Calculated properties

formula & space group & theory & result \\
\hline
Ag$_2$Au$_8$In & #12 & r2SCAN & silver 4d occupation number per atom 9.9; Ag 4d-band center vs. E$_F$ (occupied states) -4.47 eV; gold 5d occupation number per atom 9.7; Au 5d-band center vs. E$_F$ (occupied states) -4.44 eV; indium 5s occupation number per atom 1.4; In 5s-band center vs. E$_F$ (occupied states) -5.88 eV \\
MnNbVSe$_4$ & #8 & r2SCAN & manganese 3d occupation number per atom 5.4; Mn 3d-band center vs. E$_F$ (occupied states) -3.75 eV; niobium 4d occupation number per atom 4.1; Nb 4d-band center vs. E$_F$ (occupied states) -3.39 eV; vanadium 3d occupation number per atom 3.8; V 3d-band center vs. E$_F$ (occupied states) -2.07 eV \\
Zn$_{12}$InGa$_7$ & #166 & r2SCAN & gallium 4s occupation number per atom 1.5; Ga 4s-band center vs. E$_F$ (occupied states) -6.05 eV; gallium 4p occupation number per atom 2.7; Ga 4p-band center vs. E$_F$ (occupied states) -3.95 eV \\
Ba$_2$Pd$_3$CuSb$_4$ & #115 & r2SCAN & antimony 5s occupation number per atom 1.7; Sb 5s-band center vs. E$_F$ (occupied states) -9.43 eV; antimony 5p occupation number per atom 3.8; Sb 5p-band center vs. E$_F$ (occupied states) -2.99 eV \\
C$_2$H$_{12}$F$_6$N$_2$O$_6$P$_2$U$_2$ & #2 & r2SCAN+rVV10 & nitrogen 2p occupation number per atom 3.6; occupied N 2p band centre relative to the VBM -9.17 eV; hydrogen 1s occupation number per atom 0.6; occupied H 1s band centre relative to the VBM -7.42 eV; uranium 6d occupation number per atom 1.2; occupied U 6d band centre relative to the VBM -6.26 eV \\
HoMoB4 & Pbam & r2SCAN & holmium 5d occupation number per atom 2.0; occupied Ho 5d band centre relative to the VBM -3.68 eV; molybdenum 4d occupation number per atom 5.0; occupied Mo 4d band centre relative to the VBM -3.10 eV; boron 2p occupation number per atom 2.5; occupied B 2p band centre relative to the VBM -4.25 eV \\
Hf$_4$SiN$_2$ & #63 & r2SCAN & hafnium 5d occupation number per atom 2.8; Hf 5d-band center vs. E$_F$ (occupied states) -3.17 eV; silicon 3p occupation number per atom 3.0; Si 3p-band center vs. E$_F$ (occupied states) -3.54 eV; nitrogen 2p occupation number per atom 4.1; N 2p-band center vs. E$_F$ (occupied states) -5.45 eV \\
KCu7CdO2(SeO3)2Cl9 & P63/mmc & r2SCAN+U & oxygen 2p occupation number per atom 5.0; occupied O 2p band centre relative to the VBM -3.46 eV; selenium 4p occupation number per atom 2.1; occupied Se 4p band centre relative to the VBM -5.28 eV; chlorine 3p occupation number per atom 5.7; occupied Cl 3p band centre relative to the VBM -1.66 eV \\
Pd$_4$Au$_3$Al$_2$ & #12 & r2SCAN & palladium 4d occupation number per atom 9.4; Pd 4d-band center vs. E$_F$ (occupied states) -2.94 eV; gold 5d occupation number per atom 9.7; Au 5d-band center vs. E$_F$ (occupied states) -4.64 eV; aluminum 3p occupation number per atom 2.1; Al 3p-band center vs. E$_F$ (occupied states) -4.12 eV \\
Pd$_3$ZnSb & #11 & r2SCAN & antimony 5p occupation number per atom 3.4; Sb 5p-band center vs. E$_F$ (occupied states) -4.49 eV \\
Rh$_2$InGe & #59 & r2SCAN & germanium 4s occupation number per atom 1.4; Ge 4s-band center vs. E$_F$ (occupied states) -9.33 eV; germanium 4p occupation number per atom 2.5; Ge 4p-band center vs. E$_F$ (occupied states) -3.96 eV \\
LaCrO4F & C2/m & r2SCAN & oxygen 2p occupation number per atom 4.6; occupied O 2p band centre relative to the VBM -1.97 eV; fluorine 2p occupation number per atom 5.5; occupied F 2p band centre relative to the VBM -1.97 eV \\
Sc$_4$TiN$_4$ & #87 & r2SCAN & scandium 3d occupation number per atom 1.6; Sc 3d-band center vs. E$_F$ (occupied states) -3.37 eV; titanium 3d occupation number per atom 2.5; Ti 3d-band center vs. E$_F$ (occupied states) -2.60 eV; nitrogen 2p occupation number per atom 4.2; N 2p-band center vs. E$_F$ (occupied states) -4.25 eV \\
La$_3$Pd$_2$Pt$_7$ & #166 & r2SCAN & lanthanum 5d occupation number per atom 2.1; La 5d-band center vs. E$_F$ (occupied states) -3.37 eV; lanthanum 4f occupation number per atom 0.2; La 4f-band center vs. E$_F$ (occupied states) -2.53 eV; palladium 4d occupation number per atom 9.3; Pd 4d-band center vs. E$_F$ (occupied states) -2.80 eV \\
SrGa$_2$As$_2$O$_7$ & #155 & r2SCAN & gallium 4s occupation number per atom 0.5; occupied Ga 4s band centre relative to the VBM -6.10 eV; gallium 4p occupation number per atom 0.8; occupied Ga 4p band centre relative to the VBM -3.67 eV; arsenic 4s occupation number per atom 1.3; occupied As 4s band centre relative to the VBM -6.62 eV \\
Li$_2$CeBiS$_4$ & #10 & r2SCAN & sulfur 3p occupation number per atom 4.8; occupied S 3p band centre relative to the VBM -3.37 eV \\
FeNbMo$_2$Se$_8$ & #25 & r2SCAN+rVV10 & iron 3d occupation number per atom 6.7; Fe 3d-band center vs. E$_F$ (occupied states) -2.52 eV; niobium 4d occupation number per atom 4.1; molybdenum 4d occupation number per atom 5.2; Mo 4d-band center vs. E$_F$ (occupied states) -3.05 eV; selenium 4p occupation number per atom 4.2 \\
Ba3IrCl2 & C2/m & r2SCAN+rVV10 & barium 5p occupation number per atom 5.9; Ba 5p-band center vs. E$_F$ (occupied states) -14.40 eV; iridium 5d occupation number per atom 8.9; Ir 5d-band center vs. E$_F$ (occupied states) -2.13 eV; chlorine 3p occupation number per atom 5.8; Cl 3p-band center vs. E$_F$ (occupied states) -6.30 eV \\
SrPd$_2$PtAs & #129 & r2SCAN & arsenic 4p occupation number per atom 3.8; As 4p-band center vs. E$_F$ (occupied states) -4.18 eV \\
ScHf$_4$N$_5$ & #166 & r2SCAN & scandium 3d occupation number per atom 1.5; Sc 3d-band center vs. E$_F$ (occupied states) -4.19 eV; hafnium 5d occupation number per atom 2.4; Hf 5d-band center vs. E$_F$ (occupied states) -4.80 eV; nitrogen 2p occupation number per atom 4.2; N 2p-band center vs. E$_F$ (occupied states) -5.61 eV \\
Ba$_2$Au$_4$Ge$_3$Si & #115 & r2SCAN & germanium 4p occupation number per atom 3.2; Ge 4p-band center vs. E$_F$ (occupied states) -2.98 eV; silicon 3p occupation number per atom 3.1; Si 3p-band center vs. E$_F$ (occupied states) -3.14 eV \\
Ba$_8$Bi$_5$Sb & #82 & r2SCAN+rVV10 & barium 5p occupation number per atom 6.0; Ba 5p-band center vs. E$_F$ (occupied states) -13.33 eV; bismuth 6s occupation number per atom 1.8; Bi 6s-band center vs. E$_F$ (occupied states) -9.38 eV; bismuth 6p occupation number per atom 4.8; Bi 6p-band center vs. E$_F$ (occupied states) -0.80 eV \\
V$_4$P$_3$ & #63 & r2SCAN & vanadium 3d occupation number per atom 4.1; V 3d-band center vs. E$_F$ (occupied states) -2.38 eV; phosphorus 3p occupation number per atom 3.7; P 3p-band center vs. E$_F$ (occupied states) -4.58 eV \\
C7H16ClN3SSn & P-1 & r2SCAN+rVV10 & nitrogen 2p occupation number per atom 3.4; occupied N 2p band centre relative to the VBM -4.60 eV; hydrogen 1s occupation number per atom 0.6; occupied H 1s band centre relative to the VBM -5.09 eV; tin 5s occupation number per atom 1.1; occupied Sn 5s band centre relative to the VBM -7.41 eV \\